{"compound": "the gas-phase protolysis WH2Cp2 + (CH3)3CNH2 → WH((CH3)3CNH)Cp2 + H2", "method": "transition-state theory with Eckart tunneling on PBE0-D3(BJ)//ωB97X-D3(BJ)", "remark": "the same calculation in ωB97M-V missed its lab check on rates", "log10 of the rate constant in cm³ molecule⁻¹ s⁻¹ (100 °C, high-pressure limit)": -52.5, "log10 of the rate constant in cm³ molecule⁻¹ s⁻¹ (200 °C, high-pressure limit)": -44.7, "log10 of the rate constant in cm³ molecule⁻¹ s⁻¹ (300 °C, high-pressure limit)": -39.5, "log10 of the rate constant in cm³ molecule⁻¹ s⁻¹ (400 °C, high-pressure limit)": -35.9}
{"compound": "decomposition of adsorbed Co(PF3)2 to adsorbed Co(PF3) and adsorbed PF3 on Co/Si-terminated CoSi2(110)", "method": "rev-vdW-DF2", "Co-P distance in the transition state (breaking bond) [Å]": 2.15, "magnitude of the transition state's imaginary frequency (rigid slab) [cm-1]": 79, "net Bader charge on the adsorbate in the transition state [e]": -0.21, "zero-point correction to the forward barrier [eV]": -0.03}
{"compound": "interstitial O atom close to the interface between SiO2 and 4H-SiC(11-20)", "system": "amorphous SiO2 layer, 1.0 Å away from interface 2, bonded to 2 silicon atom(s) when the charge is +2 and 2 when it is -2", "method": "hybrid DFT (HSE06)", "remark": "one site in one model; one charge is only metastable; its rebonding leaves an atom further out short of a bond; this method missed its lab check; includes rebonding", "vertical level above valence band of 4H-SiC (charge -1 to 0) [eV]": 0.02, "relaxation energy after the vertical transition (charge -1 to 0) [eV]": 3.16, "mass-weighted displacement ΔQ between the charge states (0/-1) [amu^½ Å]": 14.3}
{"compound": "monoclinic hafnium dioxide", "system": "S_O, charge +2, at a 3-fold site of O, C1 symmetry, atom: the defect's S, with 1 O and 3 Hf as neighbours", "method": "DFT (r2SCAN)", "single-atom (Einstein) wavenumber (stiffest axis, with all other atoms held) [cm-1]": 467, "single-atom (Einstein) wavenumber (middle axis, with all other atoms held) [cm-1]": 360, "single-atom (Einstein) wavenumber (softest axis, with all other atoms held) [cm-1]": 283}
{"compound": "uncovered (110) face of molybdenum", "system": "band of the symmetric C-H stretch of CH3 bonded to N (one mode per cell) at the reacting site after the step SiMe3(NMe2) → SiMe3* + NMe2*, cell area 1.1 nm²", "method": "rev-vdW-DF2", "remark": "the product may have lower forms", "mean length of the stretching bonds [Å]": 1.112}
{"compound": "OH adsorbed on AlN(0001), with three F for every four top Al atoms", "system": "coverage 1.00 per nm², intact", "method": "r2SCAN+rVV10", "remark": "the slab has an unscreened polarization field; a bond of the surface opens", "deformation energy of the surface [eV]": 4.19, "deformation energy of the adsorbate [eV]": 0.00, "interaction energy of the deformed adsorbate and surface [eV]": -6.74, "nonlocal dispersion term of the adsorption energy [eV]": -0.11, "zero-point energy change on adsorption [eV]": 0.18, "highest harmonic wavenumber of the adsorbate [cm-1]": 3715}
{"compound": "gaseous RhCp(N2)", "system": "name: (cyclopentadienyl)(dinitrogen)rhodium", "method": "binary-encounter-Bethe (BEB) theory on G0W0 levels//ωB97X-D3(BJ)", "remark": "not checked against measurements; a ground state's spin is unsure", "total electron-impact ionization cross section at 8 eV [Å²]": 0.318, "total electron-impact ionization cross section at 10 eV [Å²]": 1.52, "total electron-impact ionization cross section at 12 eV [Å²]": 3.08, "total electron-impact ionization cross section at 15 eV [Å²]": 5.62, "total electron-impact ionization cross section at 20 eV [Å²]": 10.1, "total electron-impact ionization cross section at 30 eV [Å²]": 16.7}
{"compound": "Mo2N", "space_group": "I41/amd", "system": "free-standing 0.85 nm thick (100) film, 4 atomic layers, 300 K, current along [001]", "method": "PBEsol + non-self-consistent spin-orbit coupling on rescaled r2SCAN geometries", "remark": "not checked against measurements", "ballistic conductance per width [G₀/nm]": 4.37, "ballistic conductance per cross-sectional area [×10¹⁵ S/m²]": 0.401, "ratio to the bulk's ballistic conductance per area": 0.456, "ratio to the bulk's conductivity (at the same constant relaxation time)": 0.252}
{"compound": "F on N's site with added H near the interface of Al2O3 on GaN(0001)", "system": "0.4 Å inside GaN from interface 1, Al2O3/GaN on the (0001) Ga face", "method": "TASK", "remark": "one site in one model; shallow levels aren't counted; includes a wider rearrangement of the stack", "stable charge with the Fermi level at the VBM of GaN [e]": 3, "stable charge with the Fermi level at the CBM of GaN [e]": -1}
{"compound": "Co solute at the CSL-matched Mo(110)‖Ru(0001) interface", "system": "substitution at the Mo site under greatest compression, one solute per 1.05 nm², 15:16 surface-cell ratio, relative rotation 24.7°, Ru under 3% and 0.9% strain", "method": "DFT (r2SCAN)", "remark": "not checked against measurements; an idealized interface, with no sites tried inside the Ru", "segregation energy from a substitutional site in bulk Mo (negative if bound) [eV]": -0.18}
{"compound": "TiC", "space_group": "Fm-3m", "system": "Rh migration by the interstitial mechanism", "method": "optB86b-vdW on r2SCAN geometries", "remark": "not checked against measurements", "migration barrier (in all three dimensions) [eV]": 1.69, "solution energy at the highest saddle (against bulk Rh) [eV]": 8.54, "energy of the true interstitial above the lowest form, where it takes a host atom's site [eV]": 1.66, "migration barrier as a true interstitial, never resting on a host atom's site [eV]": 0.44}
{"compound": "(2×1)-reconstructed Si(100) surface with each dimer atom capped by one F", "system": "N atom (in C2H8NSi; bonded to 2 C and Si) of reacted SiH3(NMe2) (split into C2H8FNSi (with F from the slab, with no bond to the surface) and H (on Si)), surface coverage 0.85 nm⁻²", "method": "HSE06 ΔSCF on r2SCAN+rVV10 geometries", "remark": "not checked against measurements; other products may be lower", "core-level N 1s binding-energy shift (relative to N bonded to 2 C and Si in gaseous SiH3(NMe2)) [eV]": 0.05}
{"compound": "the gas-phase abstraction MoO2(acac)2 + CH3 → MoO2(CH3C(O)CHC(CH2)O)(acac) + CH4", "system": "acac: acetylacetonate", "method": "r2SCAN-D4//ωB97X-D3(BJ)", "remark": "the same calculation in ωB97M-V missed its lab check on activation energies", "activation enthalpy at 298 K (from separated reactants, doublet path) [kJ/mol]": 15.9}
{"compound": "aqueous Si(OH)2F-OSi(OH)3 + H3PO4 reaction (Si–O cleavage, SiO2 cluster model)", "system": "4 extra explicit H2O, [etchant] = 1 M, associative pathway", "method": "LC-ωPBE-D3(BJ)/SMD//B3LYP-D4", "remark": "this method missed its lab check; the change with temperature is unreliable", "log10 of the Eyring rate per bond in s⁻¹ (80 °C, 1 mol/L of etchant)": 2.1, "log10 of the Eyring rate per bond in s⁻¹ (160 °C, 1 mol/L of etchant)": 1.7}
{"compound": "(Ca, Zr) co-doped layered hexagonal GaN with 16.7% Ca and 16.7% Zr on the cation sites, layers held flat", "system": "pinned to the wurtzite polymorph's (0001) surface mesh, biaxial in-plane strain of 0%, cation disorder from a single Ga32Ca8Zr8N48 SQS", "method": "DFT (r2SCAN)", "remark": "not checked against measurements", "lattice constant a [Å]": 3.363, "lattice constant c [Å]": 5.090}
{"compound": "reaction H2* → 2 H* on Al/Sc-terminated Al3Sc(111) precovered with 4.3 N(CH3)2 per nm²", "system": "surface cell area 1.16 nm²", "method": "harmonic transition-state theory on optB88-vdW//rev-vdW-DF2", "remark": "the same calculation in rev-vdW-DF2 missed its lab check on clean surfaces' barriers", "log10 of the forward rate constant in s⁻¹ (200 °C)": 7.5, "log10 of the forward rate constant in s⁻¹ (300 °C)": 8.4, "log10 of the forward rate constant in s⁻¹ (400 °C)": 9.0, "log10 of the backward rate constant in s⁻¹ (300 °C, per site at unit coverages)": 6.1, "log10 of the reaction probability per collision from the gas (300 °C, if the layer doesn't block it)": -3.7}
{"compound": "cubic diamond (carbon)", "system": "(O_C–Be_C) defect complex, charge -1, spin 1/2, about Cs symmetry, nucleus: O with 2 C at 1.45 Å and 1 Be at 1.62 Å, part of the defect, 2.07 Å from the atom with the most spin", "method": "PBEsol on HSE06 geometries", "isotropic ¹⁷O hyperfine coupling a [MHz]": -186, "axial ¹⁷O hyperfine coupling b (A∥ = a + 2b) [MHz]": -14.4, "net spin on the atom (in its Voronoi cell) [electrons]": 0.101}
{"compound": "3C-SiC", "space_group": "F-43m", "system": "interstitial C, 3C polytype, charge +2, D2d symmetry, local vibrational mode: the 2nd highest of 2, an asymmetric Si-C-Si stretch, degenerate, in a phonon gap", "method": "PBEsol at r2SCAN's lattice", "remark": "its lab check passed, but had no case like this", "harmonic wavenumber [cm-1]": 705}
{"compound": "a-InGaZnO4 at a low density of 5.24 g/cm³", "system": "O atom (neighbours Ga at 1.84 Å (which has 4 O), Ga at 1.97 Å (5 O), Zn at 2.03 Å (5 O), In at 2.64 Å (5 O); 2.25 Å from the defect) at an O vacancy (charge +2; the missing O was bonded to 1 In and 2 Ga; nearest metals Ga at 2.0 Å, In at 2.6 Å, Zn at 2.8 Å, Ga at 2.8 Å and Ga at 3.2 Å)", "method": "DFT (r2SCAN)", "remark": "such values missed their lab check; a learned potential made the glass; includes a lasting rearrangement of the glass", "quadrupole coupling C_Q of ¹⁷O [MHz]": -3.35, "field-gradient asymmetry η": 0.68}
{"compound": "the reaction CH3CH2CH2* → CH3CH2CH* + H* on Si-terminated ZrSi2(021) (axes c < a < b)", "method": "rev-vdW-DF2", "remark": "this method missed its lab check", "activation barrier from the adsorbed reactant [eV]": 1.03}
{"compound": "vapor-phase ligand metathesis of RuOF4 with SiCl4 giving RuOClF3 and SiCl3F", "method": "transition-state theory with Eckart tunneling on PBE0-D3(BJ)//ωB97X-D3(BJ)", "remark": "not checked against measurements", "log10 of the rate constant in cm³ molecule⁻¹ s⁻¹ (100 °C, high-pressure limit)": -23.8, "log10 of the rate constant in cm³ molecule⁻¹ s⁻¹ (200 °C, high-pressure limit)": -21.9, "log10 of the rate constant in cm³ molecule⁻¹ s⁻¹ (300 °C, high-pressure limit)": -20.6, "log10 of the rate constant in cm³ molecule⁻¹ s⁻¹ (400 °C, high-pressure limit)": -19.7}
{"compound": "β-ZrF4(100)", "system": "ligand transfer F* + In(CH3)3 → CH3* + InF(CH3)2, which hands CH3 to a top Zr atom (originally bonded to 6 F), 1.54 nm² cell", "method": "r2SCAN+rVV10", "remark": "this method missed its lab check on barriers; a lower path may exist; a more strongly bound state lies off this path", "overall barrier (largest rise from any state to a later one, desorption included) [eV]": 2.21}
{"compound": "reaction Al(N(CH3)2)2Cl* → Al(N(CH3)2)Cl* + N(CH3)2* on Al/Cu-terminated η2-CuAl(001) (axes b < c < a)", "method": "harmonic transition-state theory on optB88-vdW//rev-vdW-DF2", "remark": "the same calculation in rev-vdW-DF2 missed its lab check on barriers; the barrier may be too low, as DFT didn't follow the whole path", "log10 of the forward rate constant in s⁻¹ (200 °C)": 1.9, "log10 of the forward rate constant in s⁻¹ (300 °C)": 4.0, "log10 of the forward rate constant in s⁻¹ (400 °C)": 5.4, "log10 of the backward rate constant in s⁻¹ (300 °C, per site at unit coverages)": 6.6, "log10 of the reaction probability per collision from the gas (300 °C)": 0.0}
{"compound": "wurtzite ZnO", "space_group": "P63mc", "system": "Re on Zn's site, net spin 2 μB at charge +3 and 3 μB at charge +2", "method": "HISS", "remark": "such barriers missed their lab check, and real ones can be far lower", "classical capture barrier from the configuration-coordinate curves (hole capture at charge +2) [eV]": 0.18}